Calculated properties

We ran DFT-PBE on MnS (manganese(II) sulfide) (space group P6_3/mmc, no. 194) (external pressure of 10 GPa) (remark: doubtful) and found that its density of states within about 0.2 eV of the Fermi level is 0.359 states/eV per atom.